DFT results

formula	case	method	remark	result
otherwise clean GaP(001)-2×4, mixed-dimer model	reaction Cl* + H* → HCl(g) (recombinative desorption) at the two atoms of one dimer (Ga-Cl and P-H), in-plane supercell area of 2.36 nm²	HSE06-D3(BJ)//r2SCAN+rVV10	r2SCAN+rVV10 missed its lab check on barriers; no saddle was found	barrier height ΔE‡ 1.71 eV
β-ZrF4(100)	reaction Zr(OH)4* → Zr vacancy + Zr(OH)4(g) at a top Zr atom (originally bonded to 6 F), 1.54 nm² cell	HSE06-D3(BJ)//r2SCAN+rVV10	not checked against measurements	desorption energy of the volatile etch product 4.00 eV
polar o-HfO₂ with 12.5% of the cations replaced by Gd and 3.12% of the O sites left vacant as compensation	uniform switching with polar-spacer interchange, (001) film, ε_biax = 0%, one quasirandom Hf₂₈Gd₄O₆₂ cell	DFT (PBEsol)	not checked against measurements	polarization switching barrier 48.2 meV per formula unit; energy of the polarization-reversed state with respect to the starting state, for a fixed dopant arrangement 44.8 meV per formula unit; ferroelectric polarization Ps along c, half of the total reversal 2P_s 42.4 μC/cm²
aqueous conversion of [ZnBr2(H2O)2] (tetrahedral, singlet) to [ZnBr2(H2O)3] (trigonal bipyramidal, singlet)	balanced with H2O(l)	PBE0-D3(BJ)/SMD//B3LYP-D4 with no outer waters	not checked against measurements	ΔG° at 25 °C 8.5 kJ mol⁻¹
step Si(NH₂)₃(NHSi(OH)₃) + H₂O → Si(NH₂)₄ + Si(OH)₄ in aqueous medium	undissociated solutes at 1 mol L⁻¹ in pure water, no explicit solvent molecules	LC-ωPBE-D3(BJ)/SMD//B3LYP-D4	checked against only a few measurements	reaction free energy at 25 °C -26.3 kJ mol⁻¹
reaction Pt(CH2CHCH2)2* → Pt(CH2CHCH2)* + CH2CHCH2* on Si-terminated PtSi(011) (axes b < a < c) precovered with 3.8 CH3 per nm²	in-plane cell area 1.58 nm²	harmonic transition-state theory on optB88-vdW//rev-vdW-DF2	the same calculation in rev-vdW-DF2 missed its lab check on clean surfaces' barriers; the layer rearranges into a higher form than its reference, and a lower one may exist; only an estimate, as no saddle converged; may be too fast, as any rise to the separated fragments isn't counted	200 °C forward rate constant, log10(k/s⁻¹) 10.3; 300 °C forward rate constant, log10(k/s⁻¹) 10.9; 400 °C forward rate constant, log10(k/s⁻¹) 11.3; common logarithm of the reaction probability per surface collision from the gas phase at 300 °C, layer blocking not included 0.0
reaction Ru(C6H6)(chd)* → Ru(cyclo[CCHCHCHCHCH])(chd)* + H* on Ru(10-15) precovered with 5.9 O per nm²	1.69 nm² cell, chd: 1,3-cyclohexadiene	harmonic transition-state theory on RPBE//rev-vdW-DF2	the layer rearranges into a higher form than its reference, and a lower one may exist; an adsorbate's ring lies on the surface, and has nearly left its metal; the search may have missed a lower arrangement of the layer; may be too fast, as any rise to the separated fragments isn't counted	200 °C forward rate constant, log10(k/s⁻¹) 8.0; 300 °C forward rate constant, log10(k/s⁻¹) 8.9; 400 °C forward rate constant, log10(k/s⁻¹) 9.5
Si(001)-(2×1)-H surface with the in-plane lattice strained +3.0% from its unstrained value	neutral Bi atom on Si's site, A = 2.51 nm² per surface cell	rev-vdW-DF2//r2SCAN+rVV10	r2SCAN+rVV10 missed its lab check	segregation energy from layer 9 to layer 6, negative if favorable -0.02 eV; E_seg from the 9th to the 1st (top) atomic layer with that site's H going to the gas as ½ H₂, negative if favorable -1.46 eV